Simulation summary

When wurtzite MgTe (+0.8% uniaxial strain along [0001]) is calculated with GGA-PBE, the strain-induced change in total energy is 0.286 meV atom⁻¹ and the axial stress under uniaxial loading (tensile positive) is 0.343 GPa.
When GaInNAs (space group R3m, rhombohedral) (+2% biaxial strain in the (11-20) plane) is calculated with LDA (remark: doubtful), the strain-induced change in total energy is 4.904 meV atom⁻¹.
We ran PET-OMat-S (machine-learned potential) on B2 AlNi (space group Pm-3m, cubic) (-1.6% biaxial strain in the (111) plane) and found that its strain-induced change in total energy is 7.138 meV atom⁻¹ and its average in-plane normal stress (+ tensile, − compressive) is -6.089 GPa.
When zinc-blende ZnS (-1% uniaxial strain along [111]) is calculated with WC, the strain-induced change in total energy is 0.717 meV atom⁻¹ and the axial stress under uniaxial loading (tensile positive) is -1.190 GPa.
We ran GGA-PBE on In5P3As2 (space group I-4m2, tetragonal) (+1% uniaxial strain along [100]) and found that its strain-induced change in total energy is 0.618 meV atom⁻¹ and its axial stress under uniaxial loading (tensile positive) is 0.734 GPa.
When MoHfN2 (space group P-6m2, hexagonal) (+2.4% biaxial strain in the (11-20) plane) is calculated with PET-OMat-S (machine-learned potential), the strain-induced change in total energy is 21.53 meV atom⁻¹ and the average in-plane normal stress (+ tensile, − compressive) is 12.86 GPa.
We ran PET-OMAD-S (machine-learned potential) on Zn2MgO3 (space group Imm2, orthorhombic) (+5.4% shear strain between [001] and [100]) and found that its strain-induced change in total energy is 6.687 meV atom⁻¹ and its τ_shear is 3.379 GPa.
We ran MACE-MPA-0 (machine-learned potential) on Al3La3N2O6 (space group Cm, monoclinic) (-1.5% uniaxial strain along [010]) and found that its strain-induced change in total energy is 1.680 meV atom⁻¹ and its axial stress under uniaxial loading (tensile positive) is -2.342 GPa.
When AlGaSeS (space group P3m1, trigonal) (-1.2% biaxial strain in the (0001) plane) is calculated with MACE-MPA-0+D3(BJ) (machine-learned potential), the strain-induced change in total energy is 2.787 meV atom⁻¹ and the average in-plane normal stress (+ tensile, − compressive) is -1.651 GPa.
We ran LDA on Sn2Si3 (space group C2/m, monoclinic) (+3.6% shear strain between [001] and [010]) and found that its strain-induced change in total energy is 5.444 meV atom⁻¹ and its τ_shear is 2.000 GPa.
When Ga2La (space group P6/mmm, hexagonal) (+0.75% biaxial strain in the (0001) plane) is calculated with PET-OMat-S (machine-learned potential), the strain-induced change in total energy is 1.160 meV atom⁻¹ and the average in-plane normal stress (+ tensile, − compressive) is 1.026 GPa.
We ran PET-OMat-S (machine-learned potential) on NiFeP (space group Pm, monoclinic) (-1% biaxial strain in the (010) plane) and found that its strain-induced change in total energy is 2.017 meV atom⁻¹ and its average in-plane normal stress (+ tensile, − compressive) is -2.895 GPa.